Relaxed structures from a DFT study of CHCHCH adsorbed on Ni-terminated δ-Ni2Si(100) (axes b < a < c) precovered with 15.3 Si per nm²

They can include metastable forms and reference structures, such as a clean host or a free molecule. Learned potentials proposed many of the starting structures, and made any amorphous part.

A slab (C3H3Ni48Si40), relaxed in rev-vdW-DF2 with the first 32 atoms held:
94
Lattice="10.2355 0 0 -0.551 10.2207 0 0 0 25" pbc="T T F"
Ni 0.311 1.679 6
Ni 7.85 4.234 6
Ni 5.154 6.789 6
Ni 2.457 9.344 6
Ni 4.737 0.949 6.646
Ni 2.041 3.504 6.646
Ni 9.58 6.059 6.646
Ni 6.883 8.614 6.646
Si 9.008 0.055 6.872
Si 6.311 2.61 6.872
Si 3.615 5.165 6.872
Si 0.918 7.72 6.872
Si 2.542 1.332 7.232
Si -0.155 3.887 7.232
Si 7.384 6.443 7.232
Si 4.687 8.998 7.232
Ni 8.507 2.226 7.459
Ni 5.81 4.782 7.459
Ni 3.114 7.337 7.459
Ni 0.417 9.892 7.459
Ni 6.777 0.401 8.104
Ni 4.081 2.956 8.104
Ni 1.384 5.511 8.104
Ni 8.923 8.067 8.104
Ni 0.762 2.154 8.508
Ni 8.3 4.709 8.508
Ni 5.604 7.264 8.508
Ni 2.907 9.819 8.508
Ni 9.268 0.329 9.154
Ni 6.571 2.884 9.154
Ni 3.874 5.439 9.154
Ni 1.178 7.994 9.154
Si 5.003 1.23 9.314
Si 2.303 3.783 9.277
Si 9.848 6.342 9.331
Si 7.15 8.886 9.277
Si 8.775 2.494 9.732
Si 6.053 5.068 9.704
Si 3.371 7.622 9.697
Si 0.688 10.161 9.697
Ni 2.805 1.601 9.907
Ni 0.109 4.17 9.903
Ni 7.649 6.717 9.912
Ni 4.946 9.274 9.9
Ni 7.267 0.865 10.613
Ni 4.515 3.487 10.645
Ni 1.903 6.042 10.681
Ni 9.431 8.591 10.666
Ni 7.762 4.204 11.025
Ni 0.236 1.524 11.138
Ni 5.018 6.699 11.109
Ni 2.32 9.199 11.189
Ni 1.993 3.472 11.515
Ni 6.891 8.568 11.539
Ni 4.664 0.89 11.594
Ni 9.53 5.951 11.594
Si 6.217 2.534 11.883
Si 0.829 7.599 12.041
Si 2.441 1.285 12.129
Si -0.186 3.792 12.138
Si 3.524 5.087 12.132
Si 7.304 6.362 12.139
Si 4.675 8.92 12.116
Si 8.389 10.195 12.077
Ni 8.412 2.282 12.494
Ni 5.795 4.72 12.6
Ni 3.168 7.308 12.829
Ni 0.366 9.899 12.854
Ni 6.711 0.335 13.079
Ni 3.868 2.914 13.118
Ni 1.328 5.367 13.121
Ni 8.881 7.856 13.104
Si 2.467 9.33 13.652
Si 0.064 1.561 13.842
Si 5.164 6.723 13.802
Si 6.771 8.479 14.036
Si 4.619 0.81 14.136
Si 7.515 3.872 14.066
Si 9.138 5.675 14.143
Si 1.763 3.246 14.217
Si 0.242 8.542 14.718
Si 8.097 1.636 14.763
Si 5.189 4.063 14.811
Si 2.029 6.929 14.857
Si 6.503 0.024 15.503
Si 0.729 4.994 15.496
C 5.162 5.842 15.514
Si 3.661 2.447 15.567
Si 8.482 7.623 15.558
H 6.225 5.958 15.816
C 3.074 6.948 16.401
C 4.301 6.405 16.567
H 2.562 7.329 17.294
H 4.741 6.417 17.573

A slab (C3H3Ni48Si40), relaxed in rev-vdW-DF2 with the first 32 atoms held:
94
Lattice="10.2355 0 0 -0.551 10.2207 0 0 0 25" pbc="T T F"
Ni 0.311 1.679 6
Ni 7.85 4.234 6
Ni 5.154 6.789 6
Ni 2.457 9.344 6
Ni 4.737 0.949 6.646
Ni 2.041 3.504 6.646
Ni 9.58 6.059 6.646
Ni 6.883 8.614 6.646
Si 9.008 0.055 6.872
Si 6.311 2.61 6.872
Si 3.615 5.165 6.872
Si 0.918 7.72 6.872
Si 2.542 1.332 7.232
Si -0.155 3.887 7.232
Si 7.384 6.443 7.232
Si 4.687 8.998 7.232
Ni 8.507 2.226 7.459
Ni 5.81 4.782 7.459
Ni 3.114 7.337 7.459
Ni 0.417 9.892 7.459
Ni 6.777 0.401 8.104
Ni 4.081 2.956 8.104
Ni 1.384 5.511 8.104
Ni 8.923 8.067 8.104
Ni 0.762 2.154 8.508
Ni 8.3 4.709 8.508
Ni 5.604 7.264 8.508
Ni 2.907 9.819 8.508
Ni 9.268 0.329 9.154
Ni 6.571 2.884 9.154
Ni 3.874 5.439 9.154
Ni 1.178 7.994 9.154
Si 5.003 1.229 9.318
Si 2.302 3.781 9.281
Si 9.846 6.34 9.331
Si 7.146 8.89 9.281
Si 8.782 2.485 9.726
Si 6.054 5.071 9.726
Si 3.365 7.63 9.692
Si 0.696 10.159 9.692
Ni 2.802 1.602 9.907
Ni 0.113 4.171 9.897
Ni 7.653 6.726 9.897
Ni 4.943 9.272 9.907
Ni 7.251 0.868 10.613
Ni 4.521 3.455 10.613
Ni 1.886 6.036 10.669
Ni 9.42 8.596 10.669
Ni 7.812 4.193 10.99
Ni 0.269 1.525 11.122
Ni 5.002 6.738 11.122
Ni 2.317 9.197 11.227
Ni 1.999 3.492 11.543
Ni 6.873 8.572 11.543
Ni 4.678 0.886 11.601
Ni 9.503 5.978 11.625
Si 6.229 2.523 11.914
Si 3.549 5.09 12.049
Si 0.812 7.608 11.993
Si 8.386 10.206 12.05
Si 2.473 1.313 12.13
Si 10.03 3.784 12.113
Si 7.283 6.387 12.113
Si 4.672 8.928 12.13
Ni 8.425 2.247 12.471
Ni 5.836 4.701 12.471
Ni 3.192 7.297 12.857
Ni 0.373 9.967 12.856
Ni 6.737 0.29 13.104
Ni 3.972 2.91 13.104
Ni 1.284 5.361 13.141
Ni 8.778 7.959 13.141
Si 2.508 9.398 13.68
Si 0.081 1.639 13.85
Si 5.126 6.557 13.85
Si 7.492 3.856 14.148
Si 9.155 5.612 14.055
Si 4.674 0.882 14.182
Si 1.857 3.292 14.156
Si 6.681 8.419 14.155
Si 1.841 7.011 14.619
Si 0.16 8.604 14.619
Si 8.104 1.635 14.76
Si 5.241 4.348 14.76
Si 6.505 0.039 15.539
Si 3.734 2.665 15.539
Si 0.634 4.872 15.497
Si 8.324 7.284 15.497
C 1.527 6.505 16.44
C -0.329 8.263 16.44
H 2.315 6.093 17.083
C 0.664 7.453 17.078
H 9.453 9.029 17.082
H 0.804 7.6 18.156

A slab (C3H3Ni48Si40), relaxed in rev-vdW-DF2 with the first 32 atoms held:
94
Lattice="10.2355 0 0 -0.551 10.2207 0 0 0 25" pbc="T T F"
Ni 0.311 1.679 6
Ni 7.85 4.234 6
Ni 5.154 6.789 6
Ni 2.457 9.344 6
Ni 4.737 0.949 6.646
Ni 2.041 3.504 6.646
Ni 9.58 6.059 6.646
Ni 6.883 8.614 6.646
Si 9.008 0.055 6.872
Si 6.311 2.61 6.872
Si 3.615 5.165 6.872
Si 0.918 7.72 6.872
Si 2.542 1.332 7.232
Si -0.155 3.887 7.232
Si 7.384 6.443 7.232
Si 4.687 8.998 7.232
Ni 8.507 2.226 7.459
Ni 5.81 4.782 7.459
Ni 3.114 7.337 7.459
Ni 0.417 9.892 7.459
Ni 6.777 0.401 8.104
Ni 4.081 2.956 8.104
Ni 1.384 5.511 8.104
Ni 8.923 8.067 8.104
Ni 0.762 2.154 8.508
Ni 8.3 4.709 8.508
Ni 5.604 7.264 8.508
Ni 2.907 9.819 8.508
Ni 9.268 0.329 9.154
Ni 6.571 2.884 9.154
Ni 3.874 5.439 9.154
Ni 1.178 7.994 9.154
Si 5.012 1.231 9.328
Si 2.31 3.778 9.278
Si 9.846 6.337 9.315
Si 7.153 8.887 9.291
Si 8.757 2.502 9.749
Si 6.069 5.07 9.664
Si 3.374 7.61 9.728
Si 0.681 10.181 9.68
Ni 2.822 1.608 9.914
Ni 0.109 4.154 9.894
Ni 7.655 6.713 9.917
Ni 4.956 9.268 9.903
Ni 7.257 0.886 10.636
Ni 1.873 5.992 10.632
Ni 4.574 3.525 10.691
Ni 9.421 8.606 10.664
Ni 0.227 1.533 11.145
Ni 7.666 4.193 11.1
Ni 5.09 6.66 11.091
Ni 2.316 9.274 11.105
Ni 2.011 3.46 11.52
Ni 4.702 0.859 11.605
Ni 9.537 5.926 11.567
Ni 6.926 8.547 11.559
Si 6.195 2.551 12.004
Si 0.825 7.603 11.964
Si 2.461 1.282 12.129
Si -0.185 3.777 12.131
Si 3.532 5.083 12.115
Si 7.324 6.337 12.148
Si 4.734 8.886 12.124
Si 8.395 10.2 12.087
Ni 8.414 2.281 12.524
Ni 3.109 7.329 12.556
Ni 0.366 9.878 12.837
Ni 5.748 4.82 12.876
Ni 6.758 0.305 13.108
Ni 3.917 2.881 13.116
Ni 1.329 5.358 13.092
Ni 8.911 7.803 13.117
Si 2.478 9.316 13.544
Si 0.102 1.549 13.838
Si 5.029 6.804 13.883
Si 4.655 0.743 14.102
Si 7.616 3.891 14.119
Si 6.806 8.425 14.08
Si 1.819 3.222 14.198
Si 9.284 5.658 14.201
Si 0.333 8.491 14.698
Si 8.146 1.625 14.785
Si 2.163 6.843 14.773
Si 5.31 4.035 14.974
Si 6.559 0.014 15.521
Si 3.721 2.353 15.539
Si 0.92 4.989 15.537
C 3.954 7.032 15.481
Si 8.559 7.591 15.58
H 4.036 8.121 15.68
C 5.154 5.106 16.507
C 4.473 6.265 16.629
H 5.508 4.612 17.421
H 4.325 6.7 17.628
